First-principles data

According to r2SCAN+rVV10 with HSE06 band edges, the tetragonal InGaP2 (001) [zincblende (100)]/tetragonal Ba4As2O (001) interface has a valence band offset of the film with respect to the substrate of -0.51 eV and a conduction band offset of the film with respect to the substrate of 0.14 eV. According to r2SCAN+rVV10 with HSE06 band edges, the orthorhombic ScAlN2 (100) [wurtzite (11-20)]/trigonal SrMg2Sb2 (10-11) interface has a valence band offset of the film with respect to the substrate of -0.84 eV and a conduction band offset of the film with respect to the substrate of 2.08 eV. According to r2SCAN+rVV10, rhombohedral Bi (01-12)/monoclinic TiS3 (001) has a shortest nearest-neighbour distance across the interface of 3.44 Å and an interfacial dipole of -0.99 eV. According to r2SCAN+rVV10, monoclinic ZrS3 (001)/cubic ZnTe (110) has a W_sep of 0.23 J/m², a shortest nearest-neighbour distance across the interface of 3.71 Å and an interfacial dipole of 0.02 eV. According to DFT-r2SCAN, indium replacing silicon at the interface between WSi2(110) and Si(111) (0.49×10¹⁴ per cm²) (remark: an idealized interface; this method failed its lab check) has an electron barrier change due to interface doping, ΦBn(doped) − ΦBn(clean) of 0.07 eV. According to r2SCAN+rVV10, rhombohedral YOF (0001)/trigonal MgI2 (0001) has a W_sep of 0.20 J/m², a shortest nearest-neighbour distance across the interface of 3.27 Å and an interfacial dipole of 0.14 eV. According to DFT-r2SCAN, amorphous In0.8Ga0.2O1.5 on InP (remark: a learned potential made the glass; this method failed its lab check) has a dielectric film density of 6.369 g/cm3 and a relative permittivity of the insulating film at optical frequencies of 4.299. At the r2SCAN+rVV10 level, hexagonal BaAgSb (0001)/trigonal BaMg2Bi2 (0001) shows a W_sep of 1.05 J/m², a shortest nearest-neighbour distance across the interface of 2.92 Å and an interfacial dipole of -2.40 eV. At the r2SCAN with HSE06 band edges level, Hf2Si on Si(001), with segregated Ir (remark: this method failed its lab check) shows a Schottky barrier height for electrons of 0.47 eV and a Schottky barrier height for holes of 0.65 eV. At the HSE06 with spin–orbit coupling level, the Al0.6875Ga0.3125P0.8125Sb0.1875/Ge heterojunction, pseudomorphic on Ge(110) shows a valence band offset of the first layer with respect to the second layer of -1.002 eV, a calculated energy gap of the first layer of 1.668 eV and a calculated energy gap of the second layer of 0.716 eV. At the r2SCAN+rVV10 level, cubic LaSn3 (111)/trigonal Ag2BaS2 (0001) (remark: this method failed a lab check: work of separation) shows a W_sep of 0.98 J/m². According to a dielectric-dependent hybrid with spin–orbit coupling, the Ba0.5Sr0.5Sn0.5Ti0.5O3/KTaO3 heterojunction, pseudomorphic on KTaO3(001) (remark: this method failed a lab check: barrier for electrons) has a conduction band offset of the second layer with respect to the first layer of -1.375 eV. According to r2SCAN+rVV10, Ru (0001) on top of CrB-structured VB (111) has a W_sep of 5.21 J/m², a work of adhesion (capped at twice the metal surface energy) of 5.21 J/m², a contact angle (CA) of 53 deg and an equilibrium interfacial distance d0 of 1.74 Å. According to r2SCAN with HSE06 band edges, amorphous Al2O3 covered by largely disordered Be3Mg, interfacial oxygen 7 nm⁻² (remark: a learned potential made the glass; doubtful) has a Schottky barrier height for holes of 5.143 eV. According to r2SCAN+rVV10 with HSE06 band edges, hexagonal WN (0001)/orthorhombic BiTaO4 (010) (remark: this method failed a lab check: a barrier's change between two metals on one substrate) has a Schottky barrier height for electrons of 1.96 eV and a Schottky barrier height for holes of 2.25 eV. At the r2SCAN+rVV10 level, hexagonal LaCu2 (0001)/monoclinic Bi2O3 (010) (remark: this method failed a lab check: work of separation) shows a W_sep of 2.27 J/m². According to r2SCAN+rVV10, TiN(001) on YSi(111) (CrB structure) has a W_sep of 1.31 J/m², a work of adhesion (capped at twice the metal surface energy) of 1.31 J/m², a contact angle (CA) of 106 deg and an equilibrium interfacial distance d0 of 1.83 Å. According to r2SCAN+rVV10, R-3m MoB2(01-12) on P-3m1 Rb2PtC2(10-10) (remark: this method failed a lab check: work of separation) has a W_sep of 0.87 J/m². According to DFT-r2SCAN, NbPtSi on 3C-SiC(110) has an interfacial energy σ of 2.41 J/m². According to DFT-r2SCAN, VIr3 on AlN(0001) has an interfacial energy σ of 2.57 J/m². According to r2SCAN+rVV10, Rh (001) on top of ZrO2 (101) (tetragonal zirconia type) has an equilibrium interfacial distance d0 of 1.62 Å. According to r2SCAN+rVV10, tetragonal MnF2 (100)/rhombohedral Al2O3 (01-12) has a W_sep of 1.84 J/m², a shortest nearest-neighbour distance across the interface of 1.75 Å and an interfacial dipole of 0.87 eV. According to HSE06 with spin–orbit coupling, the AlN/In0.125Al0.75Ga0.125N heterojunction, pseudomorphic on In0.0625Al0.9375N(0001) (remark: this method failed a lab check: barrier for holes) has a valence band offset of the first layer with respect to the second layer of -0.352 eV. According to r2SCAN+rVV10, Co(0001) on PtSi(111) (MnP structure) (remark: this method failed its lab check) has a W_sep of 3.28 J/m², a work of adhesion (capped at twice the metal surface energy) of 3.28 J/m² and a contact angle (CA) of 73 deg. At the DFT-r2SCAN level, ScPt on GaN(000-1) shows an interfacial energy σ of 0.68 J/m². According to HSE06 with spin–orbit coupling, the SiGe (Ge fraction 0.84375)/Si0.8125Ge0.0625Sn0.125 heterojunction, pseudomorphic on Si(110) has a conduction band offset of the second layer with respect to the first layer of -0.350 eV, a valence band offset of the first layer with respect to the second layer of 0.295 eV, a calculated energy gap of the first layer of 0.362 eV and a calculated energy gap of the second layer of 0.308 eV. According to DFT-r2SCAN, c-BN (001) with a TiOs overlayer has an interfacial energy σ of 3.46 J/m². At the r2SCAN+rVV10 with HSE06 band edges level, the cubic CeO2 (111)/PuBr3-type DyCl3 (021) interface (remark: 4f levels left out) shows a valence band offset of the film with respect to the substrate of 0.04 eV and a conduction band offset of the film with respect to the substrate of -1.26 eV. According to r2SCAN+rVV10, P-6m2 ZrTe(10-10) on Fm-3m VN(100) has a W_sep of 0.59 J/m², a shortest nearest-neighbour distance across the interface of 3.10 Å and a contact potential difference of 0.89 eV. According to r2SCAN+rVV10, tetragonal PdSe (001)/tetragonal Cu2WS4 (001) has a W_sep of 0.38 J/m², a shortest nearest-neighbour distance across the interface of 2.34 Å and an interfacial dipole of 0.85 eV. According to a dielectric-dependent hybrid with spin–orbit coupling, the SrGeO3/BiAlO3 heterojunction, pseudomorphic on BiAlO3(001) (remark: this method failed a lab check: barrier for electrons) has a conduction band offset of the second layer with respect to the first layer of 1.316 eV. According to r2SCAN+rVV10 with HSE06 band edges, the cubic In2O3 (100)/tetragonal SrO2 (001) interface has a valence band offset of the film with respect to the substrate of -0.36 eV and a conduction band offset of the film with respect to the substrate of -2.46 eV.